{"formula": "beta-brass (ZnCu)", "case": "+1.5% biaxial strain parallel to (111)", "xc": "WC", "calculated bandgap energy [eV]": 0.00, "experimental value": "unstrained ZnCu (Pm-3m): band gap = 0 eV (metallic, no gap)"}
{"formula": "ZnGa₂S₄ (zinc gallium sulfide)", "sg": "Fd3̄m", "xc": "DFT-HSE06", "calculated bandgap energy [eV]": 2.34}
{"formula": "Mg2PbO4", "sg": "C2/m", "xc": "DFT-HSE06", "electron effective mass m* [m_0]": 0.29}
{"formula": "Ti₃PtS₈ (titanium platinum sulfide)", "sg": "P3̄m1", "xc": "r²SCAN+D3(BJ)", "volume [Å³/atom]": 19.1}